Computed values

RPBE//rev-vdW-DF2 gives CH2CHCH2 adsorbed on Si-terminated IrSi(011) (axes b < a < c) (remark: the same calculation in rev-vdW-DF2 missed its lab check) a ΔE_form (ref. CH₄(g) and H₂(g)) of 2.93 eV. r²SCAN+rVV10 gives Ptᵢ in 2H-MoS₂ (No. 194) a r_min(Pt–S), charge state q = 0 of 2.18 angstrom. r2SCAN predicts that one excess Li atom in organosilicate low-k dielectric (SiCOH) with 1/4 of bridges as CH₂ (charge +1, mean over cells' lowest sites) (remark: this method missed its lab check; the glass is a bond-switching model) has a nearest-neighbor distance of Li of 1.94 angstrom. CCSD(T)//ωB97X-D3(BJ) gives the gas-phase dissociative ionization e⁻ + SnMeCl2 → SnCl2⁺ + CH3 + 2 e⁻ (remark: not checked against measurements) a thermodynamic threshold energy at 0 K of 10.92 eV. rev-vdW-DF2 gives Al(C2H5)3 adsorbed on Al-terminated θ-CuAl2(001) precovered with 4.1 C2H5 per nm² (1.46 nm² cell) (remark: this method missed its lab check on clean surfaces; the surface itself rearranges; it binds differently on the clean surface) a change in adsorption energy relative to the clean surface (positive = weaker binding) of 0.59 eV. r²SCAN+rVV10 gives a C atom (bonded to 3 H and C) of gaseous trimethyl(methylcyclopentadienyl)platinum (Pt(MeCp)Me3) (isolated molecule) a bond distance R(C–H) of 1.09 angstrom and a carbon–carbon bond length of 1.49 angstrom. ωB97M-V//ωB97X-D3(BJ) predicts that the breakup of free CoCl(CO)₂⁺ into the CO⁺ fragment ion and its neutral partner CoCl(CO) (remark: not checked against measurements) has an E_diss at 0 K of 6.59 eV. ωB97M-V//r²SCAN+rVV10 gives the reaction HfI4 → HfI3* + I* on a-Ta₂O₅ slab with 4.7 surface OH per nm² (1.27 nm² cell) (remark: not checked against measurements; one patch of a glass that a learned potential made; the slab has a lower form) a ΔE, separated reactants → adsorbed products, annealed surface of -2.38 eV. scalar-relativistic ωB97M-V predicts that an isolated pair of neutral K and In atoms (lowest electronic state found, relative to the separate atoms) (remark: not checked against measurements) has a V(r = 0.25 Å) of 9687.1 eV, a V(r = 0.3 Å) of 6455.9 eV, a V(r = 0.35 Å) of 4356.7 eV, a V(r = 0.4 Å) of 3058.8 eV, a V(r = 0.45 Å) of 2220.6 eV and a V(r = 0.5 Å) of 1656.8 eV. r²SCAN+rVV10 predicts that EtCOOH adsorbed on bare Ru(0001) (coverage 0.99 per nm², intact) (remark: this method missed its lab check) has an E_slab+ads − E_slab − E_ads,free of -1.17 eV. HSE06 (partly with r²SCAN force constants) + T-matrix and Boltzmann transport gives Pt_C in cubic diamond (C) (charge -1, 3 unpaired electrons, no free-carrier scattering) (remark: the same calculation in r2SCAN missed its lab check on dopants that give free carriers; leaves out scattering by the defect's spin or reorientation; from a small supercell, whose images affect the defect strongly) a threshold defect concentration (10% decrease in lattice thermal conductivity κ_lat, 300 K) of 1.1e+18 cm⁻³ and a threshold defect concentration (50% decrease in lattice thermal conductivity κ_lat, 300 K) of 1.6e+19 cm⁻³. r²SCAN + dilute-defect thermodynamics with r²SCAN vibrations predicts that v_Al in Al₂La (No. 227) (remark: this method missed its lab check on diffusion in compounds) has a lg c_d at thermal equilibrium, 400 °C, stoichiometric material, c_d per lattice site of -10.4, a log₁₀ of the thermal-equilibrium defect concentration per lattice site at 400 °C for an 0.2 at.% Al excess of -13.5 and a log₁₀ of the thermal-equilibrium defect concentration per lattice site at 400 °C for an 0.2 at.% La excess of -6.3. ωB97M-V without VV10//ωB97X-D3(BJ) gives gaseous CuCl(vtms) (name: chloro(vinyltrimethylsilane)copper) (remark: not checked against measurements) a mean static electronic polarisability of 18.4 Å^3. r²SCAN+rVV10 gives a freestanding (001)-oriented Hf₀.₅Zr₀.₅O₂ thin film 6 cation layers thick, cut from the ferroelectric orthorhombic Pca2_1 phase (polar axis c, Hf and Zr in alternate planes, in-plane lattice relaxed, with areas as cut, bare, faces named by its polarization as cut) (remark: not checked against measurements; the film left that phase as it relaxed, and what it became depends on the search) an avg. O bond length (O CN = 2, negative polar face) of 1.98 angstrom, an average Bader charge of O bonded to 2 cations at the negative polar face of -1.24 e, an avg. O bond length (O CN = 4, negative polar face) of 2.22 angstrom and an average Bader charge of O bonded to 4 cations at the negative polar face of -1.37 e. RPBE on r²SCAN+rVV10 geometries gives a capacitor stack at 0 V (film: wurtzite Al₀.₇₅Sc₀.₂₅N (0001), both electrodes: B-terminated TiB₂ (0001)) (8 cation planes thick, ordered alloy with zigzag chains of the rarer cation, AlB2-type TiB2 strained to fit the film, abrupt single-domain model) (remark: the same calculation in r2SCAN+rVV10 missed its lab check; the electrode is strained by up to 6.8%; includes any change in the interface's bonding) a switching-induced shift of the electron injection barrier (P away from minus toward the electrode) of -1.24 eV. PBE0-D3(BJ)//ωB97X-D3(BJ) predicts that the gas-phase dissociative electron attachment e⁻ + InMe(NHtBu) → InMe + NHtBu⁻ (remark: not checked against measurements) has a thermodynamic threshold energy at 0 K of 0.74 eV. r²SCAN+rVV10 + spin-orbit coupling predicts that single Ni adatom on a freestanding 1T-PtS₂ monolayer (remark: such values missed their lab check) has a (2+/+) level relative to the valence band maximum of -0.71 eV, a (2+/+) level's depth below the conduction band minimum of 2.73 eV and a charge-state transition energy E(+2/+1) on the absolute vacuum scale of -7.31 eV. HSE06 gives Ruᵢ in ordered Ga₀.₁₂₅Al₀.₈₇₅N (No. 8) (an ordered alloy) (remark: a lower state may be missing; this method missed its lab check) a highest stable charge state of 3 e and a lowest stable charge state of -2 e. HSE06 predicts that an interstitial N2 molecule in amorphous In-Ga-Zn oxide (In:Ga:Zn = 10:1:1) (Fermi level at the conduction band minimum, against N2 gas) (remark: a learned potential made the glass; not checked against measurements; without dispersion) has a std. dev. of E_form over sites bordering voids at charge 0 of 0.46 eV. r2SCAN predicts that a Zn atom (bonded to 3 O; to 4 O without the defect; 2.14 Å from the defect) at an O vacancy (charge 0; the missing O was bonded to 2 In and 2 Zn; nearest metals In at 2.1 Å, Zn at 2.1 Å, Zn at 2.6 Å, In at 3.2 Å and In at 3.5 Å) in amorphous InGaZnO_x (In/Ga/Zn molar ratio 4/2/3) (remark: not checked against measurements; a learned potential made the glass; it may ionize in a larger cell; includes a lasting rearrangement of the glass; with the core hole its sign may differ) has an initial-state Zn 1s core-level binding energy shift relative to the Zn average in the defect-free film of 0.57 eV and an initial-state zinc 1s core-electron binding energy minus that of the same atom without the defect of 1.00 eV. HSE06-D3(BJ)//r²SCAN+rVV10 gives a neutral P atom on N's site in H-covered AlN(0001)-2×2 with N adatoms (1.00 nm² cell) (remark: r2SCAN+rVV10 missed its lab check) a segregation energy from the sixth atomic layer to an adatom's place (negative if favourable) of -3.30 eV, a segregation energy from the sixth atomic layer to the second atomic layer (negative if favourable) of -4.03 eV and a segregation energy from the sixth atomic layer to the fourth atomic layer (negative if favourable) of -0.33 eV. LAK gives K2Au3 (Immm) (r2SCAN structure, axes a < b < c) a specific Sharvin conductance, (111) plane of 0.318 ×10¹⁵ S/m². ωB97M-V//PBE0-D3(BJ) gives the gas-phase reaction V(NtBu)Et3 → V(NtBu)HEt2 + C2H4 (remark: not checked against measurements) a reaction enthalpy at 298 K of 124.3 kJ/mol, a Gibbs free energy of reaction at 298 K and 1 bar of 88 kJ/mol, a Gibbs free energy of reaction at 500 K and 1 bar of 59 kJ/mol and a Gibbs free energy of reaction at 700 K and 1 bar of 31 kJ/mol. ωB97M(2)//PBE0-D3(BJ) predicts that the gas-phase reaction TiCl2(OiPr)2 → TiCl(OiPr)2 + Cl has a bond dissociation energy at 298 K (as an enthalpy) of 411.4 kJ/mol. r2SCAN predicts that LiPtIn₂ (No. 225) (r2SCAN structure) has a specific Sharvin conductance, (001) plane of 0.637 ×10¹⁵ S/m², a specific Sharvin conductance, (110) plane of 0.615 ×10¹⁵ S/m² and a specific Sharvin conductance, (111) plane of 0.644 ×10¹⁵ S/m². rev-vdW-DF2 predicts that B2* → 2 B* on Rh(211) (remark: this method missed its lab check) has an activation barrier relative to the adsorbed reactant of 0.44 eV. PBEsol on r²SCAN geometries gives Au_Si in CoSi₂ (No. 225) (rich limits set by the pure elements or spontaneous vacancies, ignoring other compounds) (remark: not checked against measurements) an Au impurity formation energy in the Co-rich limit, referenced to bulk Au of 1.43 eV and an Au impurity formation energy in the Si-rich limit, referenced to bulk Au of 2.30 eV. r²SCAN+rVV10 gives an N atom (bonded to H and 2 C, and to Si of the surface) of intact adsorbed HNMe2 on dimerized Si(100) (2×1) with a monolayer of F, one on each dimer atom (coverage 0.85 per nm²) a bond distance R(N–H) of 1.02 angstrom, a bond distance R(N–C) of 1.49 angstrom, an adsorbate–surface N–Si bond length of 2.06 angstrom and a Δz above the uppermost heavy atom of the adsorbate-free surface of -0.4 angstrom. RPBE//rev-vdW-DF2 gives the reaction CHOH* → HCO* + H* on Ni-terminated δ-Ni2Si(100) (axes b < a < c) an activation barrier relative to the adsorbed reactant of 0.49 eV. transition-state theory on r²SCAN+rVV10 gives bis(tert-butylimido)bis(dimethylamido)molybdenum adsorbed on a full inhibitor layer of butylphosphonic acid (bound by BuPO3H2 → PC4H10O3* + ½ H2; 5.9 per nm²) on clean molybdenum (110) surface (1.54 nm² cell, gas at 10 Pa) (remark: not checked against measurements; with estimated vibrations) a lg θ_eq for molecular adsorption at 250 °C, with no reactions considered of -10.7. transition-state theory on rev-vdW-DF2//r²SCAN+rVV10 gives trimethylaluminium adsorbed on a full inhibitor layer of (dimethylamino)trimethylsilane (bound by SiMe3(NMe2) → SiC5H14N* + ½ H2; 2.0 per nm²), less one molecule per cell, on clean tungsten (110) surface (1.48 nm² cell) (remark: not checked against measurements; with estimated vibrations) an Arrhenius E_des for intact molecular desorption at 250 °C of 1.87 eV, a log10 of the first-order rate constant for molecular desorption in s⁻¹ at 150 °C of -3.0, a log10 of the first-order rate constant for molecular desorption in s⁻¹ at 250 °C of 1.2 and a log10 of the first-order rate constant for molecular desorption in s⁻¹ at 350 °C of 4.1. r²SCAN+rVV10 predicts that the etch step (*Ge)GeF3 + HF(g) → *GeH + GeF4(g) (HF breaking the last Ge-Ge back bond; once the site has reacted with 2 HF) on Ge(100)-(2×1), with one H on each dimer atom (1.28 nm² cell) (remark: this method missed its lab check on barriers; a lower path may exist) has an E_a (from the adsorbed state) of 2.02 eV and an E_TS (relative to separated reactants) of 1.58 eV.